Computed values

When the (11-20) facet of zirconium nickel silicide ZrNiSi in P6₃mc, No. 186 (4.0-Å-thick slab) is calculated with HSE12s (remark: doubtful: it includes the strain energy of another functional's geometry), the surface energy per unit area is 2.3 J/m².
We ran GGA-PBEsol on In6Ga4As3P3Sb4 in C222 (remark: doubtful: it relaxed to a cell whose proportions differ from the given one's by over 8%) and found that its enthalpy of formation is -0.1 eV per atom.